DFT results

W((CH3)3CN)2(CH3NCH2)(N(CH3)2) adsorbed on W(110) | rev-vdW-DF2 | shortest bond from adsorbate W to surface W 2.63 Å | shortest bond from adsorbate C to surface W 2.36 Å | shortest bond from adsorbate N to surface W 1.99 Å | longest W-N bond length within the adsorbate 2.42 Å | longest C-N bond length within the adsorbate 1.49 Å | longest C-C bond length within the adsorbate 1.54 Å